- low-density a-InGaZnO₄ (ρ = 5.24 g/cm³), H atom (neighbours In at 1.78 Å (which has 4 O), In at 2.14 Å (5 O); nearest O at 2.61 and 2.83 Å) at an O vacancy holding two H (charge 0; as two H on metals; the missing O was bonded to 2 In and 2 Zn; nearest metals In at 1.9 Å, In at 2.2 Å, Zn at 2.3 Å, Zn at 2.3 Å and Ga at 3.4 Å): r2SCAN meta-GGA (remark: such values missed their lab check, which had only other elements; a learned potential made the glass) ²H quadrupole coupling C_Q (eQV_zz/h) 0.052 MHz, asymmetry parameter of the nuclear quadrupole interaction 0.33